r2SCAN+rVV10 run on bare Ru(0001), reaction Ru(EtCp)2 → C14H17Ru* + H* (by C-H scission; Ru(EtCp)2 = bis(ethylcyclopentadienyl)ruthenium) at a full inhibitor layer of acetic acid (bound by AcOH → C2H3O2* + ½ H2; 7.6 per nm²), less one molecule per cell,, 1.57 nm² cell finished: C–H distance of the forming or breaking bond in the activated complex = 1.65 Å, H–Ru distance of the forming or breaking bond in the activated complex = 1.59 Å, C–Ru distance of the forming or breaking bond in the activated complex = 2.30 Å
r2SCAN+rVV10 run on clean (110) surface of tungsten, reaction Hf(NMe2)4 → C8H23HfN4* + H* (by C-H scission; Hf(NMe2)4 = tetrakis(dimethylamido)hafnium) at a full inhibitor layer of ethanol (bound by EtOH → C2H5O* + ½ H2; 6.7 per nm²), 1.48 nm² supercell (remark: an unconfirmed saddle; the inhibitors move aside, over an unknown barrier) finished: C–H distance of the forming or breaking bond in the activated complex = 1.79 Å, H–W distance of the forming or breaking bond in the activated complex = 2.16 Å, C–W distance of the forming or breaking bond in the activated complex = 3.10 Å
r2SCAN+rVV10 run on clean (111) surface of copper, reaction Ru(EtCp)2 → C14H17Ru* + H* (by C-H scission; Ru(EtCp)2 = bis(ethylcyclopentadienyl)ruthenium) at a full inhibitor layer of butylphosphonic acid (bound by BuPO3H2 → PC4H10O3* + ½ H2; 5.4 per nm²), less one molecule per cell,, 1.48 nm² supercell (remark: an unconfirmed saddle; the inhibitors move aside, over an unknown barrier; the reference layer relaxed to a lower form) finished: C–H distance of the forming or breaking bond in the activated complex = 1.92 Å, H–Cu distance of the forming or breaking bond in the activated complex = 1.56 Å, C–Cu distance of the forming or breaking bond in the activated complex = 2.15 Å